First-principles data

aminated monoclinic HfO₂(001) (bridging NH₂: 3.8 nm⁻², bridging OH: 3.8 nm⁻²), surface Hf atom (bonded to 5 O and N, and to O of the adsorbate; 1.2 Å below the adsorbate-free surface's top heavy atom) beside reacted hexafluoroacetylacetone (enol) (split into C5HF6O2 (on Hf) and H (on O)), surface concentration Γ = 0.95 nm⁻²; PBEsol ΔSCF on r2SCAN+rVV10 geometries (remark: its lab check passed, but had no case like this; the surface is metastable, as it has a lower form; its calibration, in a metal, may not carry over; other products may be lower; less sure for a transition metal in a compound); core-level Hf 4f7/2 binding energy (from the vacuum level of the adsorbate-free surface, calibrated to one measured line): 20.64 eV